Calculated properties

With revPBE, we obtain for orthorhombic PbTiO$_{2}$S in #25 (remark: doubtful: it includes the strain energy of another functional's geometry) a formation energy of -1.62 eV atom⁻¹.